Simulation summary

| Crystal | Case | Method | Remark | Lowest-energy removal cost among the sites examined, any ligands taken off the surface [eV] |
|---|---|---|---|---|
| initially bare Rh(100), after adsorbing 13.9 N per nm² | removal of one surface atom as Rh(g), 1.15 nm² cell | rev-vdW-DF2//r²SCAN+rVV10 | not checked against measurements; a rebuilt layer, which a real surface needn't reach; an upper bound; r2SCAN+rVV10's magnetism here may be an artefact | 7.17 |
| initially bare ZrN(100), after adsorbing 9.5 O per nm² | removal of one surface atom as ZrO2(g), 0.84 nm² cell | rev-vdW-DF2//r²SCAN+rVV10 | not checked against measurements; a rebuilt layer, which a real surface needn't reach; an upper bound; the slab may be too thin | 9.31 |
| initially bare GaN(10-10), after adsorbing 3.0 HBr per nm² | removal of one surface atom as NH3(g), 0.99 nm² cell | HSE06//r²SCAN+rVV10 | not checked against measurements; an upper bound | 5.54 |
| H-terminated Ge(111) (one H per top Ge) with 0.8 O per nm² adsorbed | removal of one surface atom as Ge(g), lateral cell area of 1.25 nm² | RPBE//r²SCAN+rVV10 | not checked against measurements; an upper bound | 5.02 |
| previously adsorbate-free (110) face of GaAs loaded with 2.2 HCl per square nanometer | removal of one surface atom as GaCl(g), lateral cell area of 1.35 nm² | r²SCAN+rVV10 | not checked against measurements; an upper bound | 3.02 |
| initially bare cubic TaN(100), after adsorbing 5.2 O per nm² | removal of one surface atom as Ta(g), 0.77 nm² cell | RPBE//r²SCAN+rVV10 | not checked against measurements; a rebuilt layer, which a real surface needn't reach; an upper bound; r2SCAN+rVV10's magnetism here may be an artefact; the starting surface has a lower form | 9.60 |
| AlN(10$\bar{1}$0) with one OH on each top Al and one H on each top N, after adsorption of 8.6 HCl per nm² | removal of one surface atom as AlCl3(g), lateral cell area of 0.93 nm² | r²SCAN+rVV10 | not checked against measurements; a rebuilt layer, which a real surface needn't reach; an upper bound; the starting surface has a lower form | 2.87 |
| (100) surface of Si$_{0.5}$Ge$_{0.5}$, reconstructed p(2×2) with buckled dimers and initially bare, after adsorbing 8.2 Br per square nanometre | removal of one surface atom as SiBr2(g), lateral cell area of 1.23 nm² | rev-vdW-DF2//r²SCAN+rVV10 | not checked against measurements; a rebuilt layer, which a real surface needn't reach; an upper bound; one random arrangement of the alloy | 2.58 |
| Cl/Si(111), coverage 5.2 Cl nm⁻², adsorbed on the clean 2×2 adatom/rest-atom reconstruction | removal of one surface atom as SiCl(g), lateral cell area of 1.53 nm² | HSE06//r²SCAN+rVV10 | not checked against measurements; a rebuilt layer, which a real surface needn't reach; an upper bound | 3.74 |
| fluorinated anatase TiO$_{2}$(001) carrying 4.7 atop F per square nanometre, after uptake of 3.1 HF per square nanometre | removal of one surface atom as H2O(g), lateral cell area of 1.28 nm² | HSE06//r²SCAN+rVV10 | not checked against measurements; a rebuilt layer, which a real surface needn't reach; an upper bound | 0.97 |
| NiSi(010) (Pnma, b < a and b < c) with 3.5 S atoms per nm² adsorbed on the clean surface | removal of one surface atom as SiS(g), lateral cell area of 1.13 nm² | rev-vdW-DF2//r²SCAN+rVV10 | not checked against measurements; a rebuilt layer, which a real surface needn't reach; an upper bound; the starting surface has a lower form | 4.60 |
| reconstructed clean β-Si$_{3}$N$_{4}$(0001) surface after adsorption of 9.3 HF molecules per nm² | removal of one surface atom as SiF4(g), lateral cell area of 1.50 nm² | r²SCAN+rVV10 | not checked against measurements; a rebuilt layer, which a real surface needn't reach; an upper bound | 2.20 |
| diamond(100)-(2×1), with one H on each dimer atom, after adsorbing 2.0 O per nm² | removal of one surface atom as CO2(g), 1.01 nm² cell | RPBE//r²SCAN+rVV10 | not checked against measurements; a rebuilt layer, which a real surface needn't reach; an upper bound | 0.73 |
| rearranged form of bare C54-TiSi$_{2}$(001), after adsorbing 15.3 Br per nm² | removal of one surface atom as TiBr4(g), lateral cell area of 1.57 nm² | RPBE//r²SCAN+rVV10 | not checked against measurements; a lower structure may exist; a rebuilt layer, which a real surface needn't reach; an upper bound; r2SCAN+rVV10's magnetism here may be an artefact | 0.36 |
| initially bare 4H-SiC(11-20), after adsorbing 3.7 S per nm² | removal of one surface atom as SiS(g), 1.07 nm² cell | rev-vdW-DF2//r²SCAN+rVV10 | not checked against measurements; an upper bound | 5.47 |
| rearranged form of hydroxylated tetragonal SrTiO3(001), SrO-ended, with OH that bridge two Sr and lattice OH, after adsorbing 5.0 HCl per nm² | removal of one surface atom as H2O(g), 1.21 nm² cell | HSE06//r²SCAN+rVV10 | not checked against measurements; a rebuilt layer, which a real surface needn't reach; an upper bound | 0.64 |
| pristine monoclinic WO$_{3}$(001) slab after swapping 1.8 O atoms per nm² for 2 Br atoms each | removal of one surface atom as WO2Br2(g), lateral cell area of 1.08 nm² | HSE06//r²SCAN+rVV10 | not checked against measurements; an upper bound | 2.05 |
| Ta(110) surface carrying 9.8 adsorbed oxygen atoms per nm², with no termination before adsorption | removal of one surface atom as TaO2(g), lateral cell area of 0.92 nm² | RPBE//r²SCAN+rVV10 | not checked against measurements; an upper bound | 6.30 |
| InP(110) + 10.9 I/nm² (adsorbed on the bare surface) | removal of one surface atom as InI(g), lateral cell area of 1.47 nm² | rev-vdW-DF2//r²SCAN+rVV10 | not checked against measurements; a rebuilt layer, which a real surface needn't reach; an upper bound | 1.91 |
| initially bare α-Al2O3(1-102), after adsorbing 4.1 HBr per nm² | removal of one surface atom as AlBr3(g), 1.22 nm² cell | r²SCAN+rVV10 | not checked against measurements; an upper bound | 6.46 |
| initially bare Ag(100), after adsorbing 12.0 F per nm² | removal of one surface atom as Ag(g), 1.33 nm² cell | r²SCAN+rVV10 | not checked against measurements; a rebuilt layer, which a real surface needn't reach; an upper bound | 3.83 |
| initially bare (110)-oriented rutile SnO$_{2}$ after replacement of 2.3 × 10¹⁴ O atoms/cm² with 2 F per atom removed | removal of one surface atom as SnF4(g), lateral cell area of 1.29 nm² | RPBE//r²SCAN+rVV10 | not checked against measurements; an upper bound; sensitive to the slab's thickness | 3.69 |
| Nb(110) surface carrying 19.6 adsorbed nitrogen atoms per nm², with no termination before adsorption | removal of one surface atom as Nb(g), lateral cell area of 0.92 nm² | rev-vdW-DF2//r²SCAN+rVV10 | not checked against measurements; an upper bound | 8.26 |
| α-quartz SiO2(10-10) with 7.6 vicinal silanols per nm², after adsorbing 6.1 HF per nm² | removal of one surface atom as H2O(g), lateral cell area of 1.31 nm² | r²SCAN+rVV10 | not checked against measurements; an upper bound | 0.76 |